Computed values

A Sn substitutional on Sc (SnSc) (site 3 of 3) in B-type Sc2O3 (1/12 substitution) was studied in HSE06, where its substitution energy E_sub equals 7.69 eV.